DFT results

According to r2SCAN+rVV10, SrAl₄O₇(100) deposited on CsCl(100) has a work of separation (WoS) of 0.563 J m⁻², a minimum distance across the interface d_min of 2.50 Å and an interfacial dipole of 1.67 eV. At the r2SCAN+rVV10 level, Ga₃PO₇(11-20) deposited on Si(111) shows a work of separation (WoS) of 2.44 J m⁻², a minimum distance across the interface d_min of 1.72 Å and an interfacial dipole of -0.688 eV. At the r2SCAN+rVV10 level, Cr₂AlC(0001) deposited on Gd₃GaO₆(110) (remark: this method failed a lab check: work of separation) shows a work of separation (WoS) of 1.81 J m⁻². According to r2SCAN+rVV10, SiGe(110) deposited on ErAuSn(110) has a work of separation (WoS) of 2.05 J m⁻², a minimum distance across the interface d_min of 2.47 Å and an interfacial dipole of 1.01 eV.